Computed values

crystal; theory; r_min(Si–O), leaving ligand, reactant [Å]; maximum Si-O distance to the leaving ligand in the reactant [Å]; Σ(Wiberg-Mayer bond orders) to the leaving ligand; relaxed force constant of the dissociating bond [N/m]; q_Bader(LG), reactant (LG = leaving group) [e]; D_e to unrelaxed fragments [kJ mol⁻¹]
the gas-phase reaction Si(OMe)3(OAc) → Si(OMe)3 + OAc; PBE0-D3(BJ); 1.673; 2.914; 0.69; 374; -0.84; 535